{"formula": "Al4 Ga1 Pd2", "sg": "R-3m, no. 166", "xc": "r²SCAN", "Re ε_r at 633 nm wavelength": -12, "optical dielectric constant (imaginary part, 633 nm)": 10}